crystal & space group & system & method & remark & result \\
\hline
MgZn6O7 & R3m & +2% biaxial strain in the (0001) plane & DFT-PBEsol & - & strain normal to the (0001) plane -1.660 % \\
Ge$_{2}$Ga$_{2}$Te$_{5}$ & P$\bar{3}$m1, no. 164 & +2% (0001) biaxial strain & DFT (LDA) & - & mean in-plane stress, positive in tension 1.530 GPa \\
Bi$_{2}$WO$_{6}$ & Cmce, no. 64 & - & revPBE & - & calculated smallest direct gap 0.906 eV \\
NaLaZr$_{2}$O$_{6}$ & Fm$\bar{3}$m, no. 225 & - & DFT (LDA) & doubtful & electron effective mass 1.92 electron masses \\
HfNbC2 & P4/mmm & - & vdW-DF & - & lowest optical phonon at the zone centre (negative if imaginary) 178.4 cm⁻¹ \\
HfWCSi & R3m, no. 160 & - & WC & - & density of states within about 0.2 eV of the Fermi level 0.307 states/eV per atom; mean Fermi velocity 3.569 10⁵ m/s \\
AgBiPI & Pm, no. 6 & under an applied pressure of 1.5 GPa & DFT-PBE & - & density of states within about 0.2 eV of the Fermi level 0.261 states/eV per atom \\
Hf$_{3}$ZrO$_{8}$ & Pmm2, no. 25 & - & DFT-PBE & - & electron effective mass 0.86 electron masses \\